Calculated properties

With HISS, we obtain for V_O with added Cl near the a-HfO2/a-In2O3 interface (2.0 Å deep in a-HfO2, measured from interface 1) (remark: one site in one model; includes a wider rearrangement of the stack; the same calculation in HSE06 missed its lab check) a transition level above valence band of amorphous In2O3 (+3/+1) of 1.93 eV.